Formula  Symmetry  Method  Volume [Å³ per atom]
Co6NiGe4  P3m1  SevenNet-0 (machine-learned potential)  12